First-principles data

| crystal | symmetry | system | theory | magnetic moment [μB per atom] |
|---|---|---|---|---|
| orthorhombic CuFeSeTe | No. 25 | -1.6% biaxial strain in the (001) plane | LDA | 0.00 |